Simulation summary

| Crystal | Symmetry | Case | Theory | Remark | Result |
|---|---|---|---|---|---|
| Bi3InSn2Se8 (2 0 -1) | C2/m | terminated by half a plane of Bi, with Sn beneath | r²SCAN+rVV10 | - | out-of-plane displacement of outer bismuth atoms (positive away from the slab centre) -0.19 angstrom |
| Y2MgSe4 | Fd-3m | Se vacancy, in the growth that favours it most | r²SCAN+rVV10 with HSE06 band edges | further charges may be stable | defect formation energy with EF halfway between the VBM and CBM 0.73 eV |
| Cd3BeO4 | Pmn21 | - | DFT-r2SCAN | - | energy above the hull (EAH) 107 meV per atom; cohesive energy per atom 3.88 eV per atom; density ρ 6.46 g/cm^3 |
| rutile TiO2 | P42/mnm | Si_Ti defect, in the growth that favours it most | r²SCAN with HSE06 band edges | - | formation energy at the VBM for charge state +2 0.43 eV; formation energy at the VBM for charge state +1 0.68 eV; formation energy at the VBM for charge state 0 0.96 eV |